Simulation summary

4H-SiC in P63mc, C_Si–v_Si complex, 4H polytype, charge -1, spin 3/2, on the hexagonal site of Si and the quasi-cubic site of Si, about Cs symmetry, nucleus: C with 4 C at 1.57 to 1.69 Å, part of the defect, 1.57 Å from the atom with the most spin by HSE06 => smallest-magnitude principal value of the ¹³C hyperfine tensor -9.21 MHz, intermediate-magnitude principal value of the ¹³C hyperfine tensor -10.2 MHz, principal ¹³C hyperfine coupling constant of largest magnitude -10.3 MHz, core spin-polarisation contribution to the ¹³C Fermi contact term 1.28 MHz
C in Fd-3m, Cl on C's site, charge 0, spin 3/2, about C2v symmetry, nucleus: C with 4 C at 1.51 to 1.58 Å, 3.2 Å from the atom with the most spin, mean of 4 alike by HSE06 (remark: the ground state is unsure) => smallest-magnitude principal value of the ¹³C hyperfine tensor 7.32 MHz, intermediate-magnitude principal value of the ¹³C hyperfine tensor 7.76 MHz, principal ¹³C hyperfine coupling constant of largest magnitude 8.96 MHz, core spin-polarisation contribution to the ¹³C Fermi contact term 0.65 MHz